{"compound": "Ba₃Mg₂As₄", "space_group": "C2/m", "method": "HSE", "computed bandgap energy [eV]": 0.13}
{"compound": "K₂Au₂USe₄", "space_group": "C2/m", "method": "r2SCAN+rVV10", "net spin moment [μB per atom]": 0.22}
{"compound": "Mg2RhAl6", "space_group": "P-3m1", "method": "r²SCAN", "average Bader volume of Mg [Å^3]": 6.7, "average Bader volume of Rh [Å^3]": 39.2, "average Bader volume of Al [Å^3]": 17.4}
{"compound": "Y₃Si₂", "space_group": "Immm", "method": "r²SCAN", "real dielectric function ε1(633 nm)": 4.0, "imaginary part of the dielectric function at 633 nm": 16}
{"compound": "Ca₂MgO₃", "space_group": "Immm", "method": "r²SCAN", "energy above hull (E_hull) [meV/atom]": 94, "cohesive energy per atom [eV per atom]": 5.44, "mass per unit volume [g/cc]": 3.42}
{"compound": "Y2CuP2O", "space_group": "C2/m", "method": "HSE", "computed smallest valence-to-conduction band separation at the same k-point [eV]": 0.49, "computed band gap in the presence of spin-orbit coupling [eV]": 0.39, "computed lowest direct bandgap including spin-orbit interaction [eV]": 0.49}
{"compound": "Pt2NiAl", "space_group": "I4/mmm", "method": "r²SCAN", "d ln M/d ln V": 1.35, "K [GPa]": 220}
{"compound": "Mg₂Zr₂Ag", "space_group": "I4/mmm", "method": "r²SCAN", "minimum magnesium–silver bond distance d_min [angstrom]": 2.86, "first-neighbor distance r(Zr–Zr) [angstrom]": 3.14}
{"compound": "La₈Bi₄SbTe₃", "space_group": "R-3m", "method": "r2SCAN+rVV10", "occupied Te 5s band centre relative to EF [eV]": -12.09, "occupation n_5p per Te atom": 4.4, "occupied Te 5p band centre relative to EF [eV]": -3.88}
{"compound": "Sc3Mg2In", "space_group": "P4/mmm", "method": "r²SCAN", "bare plasma frequency ωpl [eV]": 3.26, "Fermi velocity vF (rms) [×10⁵ m/s]": 3.39, "λ × ρ0 [×10⁻¹⁶ Ω m²]": 17.2, "lowest plasma frequency ωp [eV]": 2.95, "maximum plasma frequency [eV]": 3.40, "ρλ along the most favorable axis [×10⁻¹⁶ Ω m²]": 15.8}
{"compound": "SrAgRu2O8", "space_group": "C2/m", "method": "r²SCAN", "average net Bader charge per Ag atom [e]": 0.95, "average net Bader charge per Sr atom [e]": 1.71, "average net Bader charge per Ru atom [e]": 2.16, "average net Bader charge per O atom [e]": -0.87}
{"compound": "TiMnC", "space_group": "P-62m", "method": "r²SCAN", "bulk modulus B0 [GPa]": 299}